Formula	Symmetry	Case	Method	Remark	Result
monoclinic zirconium(IV) oxide	P2_1/c	Zr-site Pt (PtZr), charge -3, spin 1/2, about C1 symmetry, nucleus: O with 2 Zr at 1.98 to 2.09 Å and 1 Pt at 2.02 Å, 2.02 Å from the atom with the most spin	DD-PBE0 on HSE06 geometries	this charge is never the stable one	a_iso(¹⁷O) -22.2 MHz; anisotropic ¹⁷O hyperfine coupling constant b (A∥ = a + 2b) -2.58 MHz; eQV_zz/h at the ¹⁷O nucleus -3.66 MHz; atomic spin population (Voronoi partitioning) 0.018 electrons
ordered Hf0.5Zr0.5O2	Pc	Hf-site Au (AuHf), polar orthorhombic phase, Hf and Zr in alternate (001) planes, charge -2, spin 1/2, about C1 symmetry, nucleus: O with 1 Hf at 2.01 Å, 1 Zr at 2.10 Å and 1 Au at 2.16 Å, 2.16 Å from the atom with the most spin	PBEsol on HSE06 geometries	-	a_iso(¹⁷O) -61.1 MHz; anisotropic ¹⁷O hyperfine coupling constant b (A∥ = a + 2b) -18.2 MHz; eQV_zz/h at the ¹⁷O nucleus -4.25 MHz; atomic spin population (Voronoi partitioning) 0.119 electrons
periclase (magnesium monoxide)	-	Ti–Al complex (TiMg–AlMg), charge +1, spin 1, about C2v symmetry, nucleus: O with 5 Mg at 2.08 to 2.12 Å and 1 Ti at 2.14 Å, 2.14 Å from the atom with the most spin, mean of 2 alike	PBEsol on HSE06 geometries	-	a_iso(¹⁷O) -1.40 MHz; anisotropic ¹⁷O hyperfine coupling constant b (A∥ = a + 2b) -2.04 MHz; atomic spin population (Voronoi partitioning) 0.038 electrons
monoclinic hafnium(IV) oxide	-	Zr–Ti complex (ZrHf–TiHf), charge -2, spin 1, about C1 symmetry, nucleus: O with 1 Zr at 1.96 Å, 1 Hf at 2.05 Å and 1 Ti at 2.14 Å, 2.14 Å from the atom with the most spin	DD-PBE0 on HSE06 geometries	-	a_iso(¹⁷O) 3.41 MHz; anisotropic ¹⁷O hyperfine coupling constant b (A∥ = a + 2b) 0.26 MHz; eQV_zz/h at the ¹⁷O nucleus -0.49 MHz; atomic spin population (Voronoi partitioning) 0.041 electrons
alpha-quartz silicon(IV) oxide	P3_221	Na–Zr complex (Na_i–Zr_Si), charge 0, spin 1/2, about C1 symmetry, nucleus: O with 1 Si at 1.59 Å, 1 Zr at 2.06 Å and 1 Na at 2.25 Å, 2.06 Å from the atom with the most spin	r²SCAN on HSE06 geometries	this charge is never the stable one; in a test radical the isotropic part was over 25% off the all-electron value	a_iso(¹⁷O) -9.17 MHz; anisotropic ¹⁷O hyperfine coupling constant b (A∥ = a + 2b) -3.72 MHz
B4 zinc monoxide	-	O-site Te (TeO), charge +1, spin 1/2, about C1 symmetry, nucleus: O with 4 Zn at 1.95 to 2.01 Å, 3.18 Å from the atom with the most spin	DFT-HSE06	-	a_iso(¹⁷O) -28.1 MHz; anisotropic ¹⁷O hyperfine coupling constant b (A∥ = a + 2b) -14.2 MHz; eQV_zz/h at the ¹⁷O nucleus -1.33 MHz; nuclear quadrupole coupling asymmetry η 0.22; atomic spin population (Voronoi partitioning) 0.088 electrons; atomic s spin population ρ_s (PAW sphere) 0.004 electrons
ZrSiO4	I41/amd	F on O's site next to a vacancy of O, charge 0, spin 1/2, about Cs symmetry, nucleus: O with 1 Si at 1.63 Å and 2 Zr at 2.14 to 2.29 Å, 5.11 Å from the atom with the most spin	PBEsol on HSE06 geometries	this charge is never the stable one	a_iso(¹⁷O) -10.4 MHz; anisotropic ¹⁷O hyperfine coupling constant b (A∥ = a + 2b) -1.15 MHz; eQV_zz/h at the ¹⁷O nucleus -2.58 MHz; atomic spin population (Voronoi partitioning) 0.009 electrons
α-quartz germanium(IV) oxide	-	Hf–F complex (HfGe–FO), charge 0, spin 1/2, about C1 symmetry, nucleus: O with 1 Ge at 1.73 Å and 1 Hf at 1.93 Å, 3.39 Å from the atom with the most spin	r²SCAN on HSE06 geometries	this charge is never the stable one; in a test radical the isotropic part was over 25% off the all-electron value	a_iso(¹⁷O) -21.1 MHz; anisotropic ¹⁷O hyperfine coupling constant b (A∥ = a + 2b) -1.90 MHz